rock-salt KBr [Fm-3m], at 1.5 GPa by PBE → K0 20 GPa; vs experiment: KBr (Fm-3m) at ambient pressure: bulk modulus 14.8 GPa
pyrite-type rhodium diselenide [Pa-3, No. 205] by PBEsol → K0 135 GPa